{"formula": "CsMg₂Sn₂As₃", "sg": "Pmmm", "xc": "DFT-PBEsol", "volume per atom [Å^3/atom]": 28.8}
{"formula": "TiIrSi", "sg": "Pnma", "xc": "DFT-PBEsol", "DOS near EF (about ±0.4 eV) [states/eV per atom]": 0.641}
{"formula": "Bi₆Se₄S₂Te₃", "sg": "C2/m", "xc": "r2SCAN+D3(BJ)", "hole conductivity effective mass (directional harmonic mean) [m₀]": 0.398, "energy difference ΔE with respect to the Cm ordered configuration [meV per atom]": 0.170}
{"formula": "WAl₅", "sg": "R32", "case": "+2% biaxial strain parallel to (101̄0), zero out-of-plane strain", "xc": "DFT-HSE06", "DOS near EF (about ±0.2 eV) [states/eV per atom]": 0.262, "strain energy per atom [meV per atom]": 12.58, "average in-plane stress (tensile positive) [GPa]": 6.377}
{"formula": "BaGeO₃", "sg": "R3̄m", "case": "at the lattice parameters of BaSiO₃", "xc": "DFT-PBEsol", "bulk modulus B0 [GPa]": 197}
{"formula": "Sr₃Ga₂Cu₂O₅Se₂", "sg": "I4/mmm", "xc": "DFT-HSE06", "calculated bandgap [eV]": 1.10}
{"formula": "Ga₄BP₅", "sg": "R3m", "xc": "DFT-HSE06", "calculated direct gap Eg,dir [eV]": 1.416, "hole conductivity effective mass (directional harmonic mean) [m₀]": 0.237}
{"formula": "CsSrCO₃F", "sg": "P6̄m2", "case": "-3% biaxial strain parallel to (112̄0), zero out-of-plane strain", "xc": "DD-PBE0", "calculated direct gap Eg,dir [eV]": 8.267}
{"formula": "MnNiAg₆", "sg": "I4/mmm", "case": "P = 12 GPa", "xc": "DFT-PBEsol", "magnetization M [μB per atom]": 0.00}
{"formula": "SnZnS2", "sg": "P63mc", "case": "on the lattice of SnZnSe2", "xc": "rev-vdW-DF2", "electron band mass [m₀]": 0.45}
{"formula": "CaAuAs", "sg": "P-6m2", "xc": "r2SCAN+D3(BJ)", "DOS near EF (about ±0.2 eV) [states/eV per atom]": 0.235, "average vF [10⁵ m/s]": 4.477}
{"formula": "La₆GdSe₈", "sg": "Fm3̄m", "case": "-3.6% biaxial strain parallel to (001), zero out-of-plane strain", "xc": "PET-OMat-S (machine-learned potential)", "strain energy per atom [meV per atom]": 42.69, "average in-plane stress (tensile positive) [GPa]": -7.056}